Computed values

When Ag4AlGa in No. 6 is calculated with PET-MAD-S 1.6 (machine-learned potential), the energy relative to the composition-weighted average of Ag2Al and Ag2Ga in their Cmmm forms is 4.025 meV/atom.